{"formula": "Ir", "sg": "No. 225", "case": "freestanding 1.73 nm (100) film, 9 ML thick", "xc": "RPBE on rescaled r2SCAN geometries", "remark": "this method missed its lab check on elements' work functions", "work function [eV]": 5.41}
{"formula": "fluorine adatom on the clean ZrN (100) surface", "case": "adsorbate loading of 0.73 per nm²", "xc": "RPBE", "remark": "the program warned about an electronic state", "shortest bond from adsorbate F to surface Zr [angstrom]": 1.99}
{"formula": "α-cristobalite SiO2(101) with 4.9 single silanols per nm²", "case": "band of the Si-O stretch of OH bonded to Si (mixed with the motion of the slab's own bonds; the higher in wavenumber of 2 such; one mode per cell) at the reacting site after the step O-H* + HfCp(NMe2)3 → O-Hf(C5H5)(NMe2)2* + HNMe2, 1.6 nm² cell", "xc": "rev-vdW-DF2", "remark": "the product may have lower forms", "mean length of the bonds involved in the stretch [angstrom]": 1.623}
{"formula": "ZB GaAs", "case": "B_As defect, charge -2, defect conc. 1E20 cm-3, w/o free-carrier scattering", "xc": "HSE06 (partly with r2SCAN force constants) + T-matrix and Boltzmann transport", "remark": "the same calculation in r2SCAN missed its lab check on dopants that give free carriers; the defect's scattering is probably a little low", "average inverse phonon lifetime due to defects at 0.5 THz [ns⁻¹]": 0.011, "average inverse phonon lifetime due to defects at 1 THz [ns⁻¹]": 0.19, "average inverse phonon lifetime due to defects at 1.5 THz [ns⁻¹]": 1.1, "average inverse phonon lifetime due to defects at 2 THz [ns⁻¹]": 8.2, "average inverse phonon lifetime due to defects at 3 THz [ns⁻¹]": 61, "average inverse phonon lifetime due to defects at 4 THz [ns⁻¹]": 42}
{"formula": "reaction Ru(acac)* → Ru(CH3C(O)CHC(CH2)O)* + H* on Ru(10-15)", "case": "acac: acetylacetonate", "xc": "rev-vdW-DF2", "transition-state C–H bond length for the bond being broken [angstrom]": 1.43, "abs(ν_imag) at the TS, rigid slab [cm-1]": 843, "net charge on the adsorbate at the saddle point (Bader partitioning) [e]": -0.79, "E_ZPE(TS) − E_ZPE(IS) [eV]": -0.15}
{"formula": "elementary step Al(C2H5)Cl* + * → AlCl* + C2H5* on Al-terminated Al3Ta(110)", "xc": "r2SCAN+rVV10//rev-vdW-DF2", "remark": "this method puts whole depositions too far uphill", "ΔrE for separately adsorbed species [eV]": 0.77}
{"formula": "HCN(ads) → CN(ads) + H(ads) on Al-terminated θ-phase CuAl2(001)", "xc": "harmonic transition-state theory on RPBE//rev-vdW-DF2", "remark": "the surface itself rearranges", "log10(kf/s⁻¹) at 200 °C": 4.7, "log10(kf/s⁻¹) at 300 °C": 6.3, "log10(kf/s⁻¹) at 400 °C": 7.5, "log10(k_rev/s⁻¹) at 300 °C, per site at unit coverages": 7.9, "log10 of the reactive sticking coefficient at 300 °C": -1.5}
{"formula": "oxygen vacancy near the a-HfO2/a-InGa3Zn2O8 interface", "case": "2.6 Å into the amorphous InGa3Zn2O8 from interface 2, total charge +1, reaction: H in the O vacancy → the vacancy + H on a nearby anion", "xc": "r2SCAN + harmonic transition-state theory", "remark": "one path at one site in one model; the products have a lower arrangement; only H's modes are counted; no tunnelling; not checked against measurements", "KIE (kH/kD) of the reverse reaction at 125 °C": 4.7, "KIE (kH/kD) of the reverse reaction at 400 °C": 2.5}